First-principles data

With GLLB-SC, we obtain for YAB (YAl3B4O12) (space group No. 155) (remark: doubtful) an electron effective mass of 2.19 mₑ. Calculations on Mg2LaZnAs3 (space group No. 194) (lattice fixed to that of Mg2LaZnP3) with HSE yield an electron effective mass of 0.38 mₑ. With HSE, we obtain for Zn8SeTe7 (space group No. 25) an electron effective mass of 0.13 mₑ. With TASK, we obtain for CH4N2Se (space group No. 26) (lattice fixed to that of CH4N2S) (remark: doubtful: a control may not isolate what it is meant to, or may not be quite as described) an electron effective mass of 1.50 mₑ. With GGA-PBEsol, we obtain for CdS (space group No. 160) (under 6 GPa pressure) an electron effective mass of 0.13 mₑ. Experiment gives CdS (P63mc) at ambient pressure an electron mass of 0.2 m_e (0 K). With GGA-PBEsol, we obtain for AgCNSe (space group No. 58) (under biaxial strain of +2.4% in the (010) plane) an electron effective mass of 0.43 mₑ. Calculations on high-pressure clinoenstatite (MgSiO3) (space group No. 15) with r²SCAN yield an electron effective mass of 0.42 mₑ. With AM05, we obtain for K2PtC6N6 (space group No. 162) an electron effective mass of 3.36 mₑ. With LDA, we obtain for GeS2 (space group No. 14) an electron effective mass of 2.18 mₑ. Calculations on CB4Cl6O (space group No. 160) with r2SCAN+D4 (remark: doubtful) yield an electron effective mass of 2.33 mₑ. Calculations on LaLuSc2Se6 (space group No. 156) (uniaxial strain ∥ [1-100]: -4.5%) with GGA-PBEsol (remark: doubtful) yield an electron effective mass of 0.62 mₑ. Calculations on KCdCO3Cl (space group No. 187) with GGA-PBEsol yield an electron effective mass of 0.34 mₑ. With r2SCAN+D3(BJ), we obtain for Zr2SnSSe5 (space group No. 156) an electron effective mass of 0.46 mₑ. Calculations on chalcopyrite CuBSe2 (space group I-42d) with GGA-PBEsol yield an electron effective mass of 0.42 mₑ. Calculations on Ca2CrO3I (space group P4/nmm) with r2SCAN+rVV10 (remark: doubtful) yield an electron effective mass of 2.43 mₑ. Calculations on K5CuBi2 (space group No. 166) with GGA-PBEsol yield an electron effective mass of 0.13 mₑ. Calculations on C2H6Cl5SeTa (space group No. 36) (strained +2.25% in shear between [001] and [100]) with LDA (remark: doubtful: the cell may not be fully relaxed) yield an electron effective mass of 4.55 mₑ. Calculations on MgScInSiO6 (space group R3) with vdW-DF-cx yield an electron effective mass of 0.41 mₑ. Calculations on Li2MgSnTe4 (space group No. 82) with GGA-PBEsol (remark: doubtful) yield an electron effective mass of 0.57 mₑ. With GGA-PBEsol, we obtain for SnTiO3 (space group No. 38) (lattice fixed to that of GeTiO3) an electron effective mass of 0.90 mₑ. Calculations on CaCdPH (space group No. 166) with GGA-PBEsol yield an electron effective mass of 0.49 mₑ. With r2SCAN+D4, we obtain for delafossite LaCuO2 (under biaxial strain of +1.6% in the (10-10) plane) an electron effective mass of 0.78 mₑ. Calculations on BiSF (space group No. 156) with PBEsol+D3(BJ) yield an electron effective mass of 0.47 mₑ. With r2SCAN+rVV10, we obtain for SnAt2 (space group R-3m) (on the lattice of PbAt2) an electron effective mass of 0.22 mₑ.